DFT results

Calculations on Ta substituting for Nb in TiNbN2 (I41/amd) (25% Ta) with r2SCAN yield a DOS near EF (about ±0.4 eV) of 0.454 states/eV per atom.
Calculations on face-centered cubic Pd with PBEsol (remark: doubtful) yield a DOS near EF (about ±0.4 eV) of 1.576 states/eV per atom.
Calculations on Ta3Mo3N4 (P4mm, No. 99) with PBEsol yield a formation energy per atom of -0.90 eV/atom.
With PBEsol, we obtain for the (100) surface of RuO2 (P42/mnm) (4.5 Å film) a γ_surf of 1.70 J/m².
With PBEsol, we obtain for the (100) surface of BaTeS2 (P-421m, No. 113) (14.4-Å-thick slab) an IP of 5.23 eV.
With r2SCAN, we obtain for the (100) surface of TiSiGe (Fdd2, No. 43) (3.7-Å-thick slab) (remark: doubtful: it includes the strain energy of another functional's geometry) a γ_surf of 1.64 J/m².
Calculations on the (11-20) surface of LaAlH6 (R-3m, No. 166) (16.1-Å-thick slab) with PBEsol yield a calculated band gap Eg of 2.06 eV.
Calculations on a 2D form of Mo2SeTe3 (Pm, No. 6) (1-layer slab) with LDA (remark: doubtful) yield a work function of 4.70 eV.